Compound, System, Method, Remark, "Isotropic HFCC (75As) of the atom with the largest spin population, charge state -2 [MHz]"
V_In defect in the vicinity of the interface between Al2O3 and the As-terminated (001) surface of In0.5Ga0.5As, "d = 8.4 Å from interface 2 into In0.5Ga0.5As, bottom As-terminated (001) face of In0.5Ga0.5As facing Al2O3, 4-fold As coordination", HSE06, one site in one model; this method missed its lab check, 460.0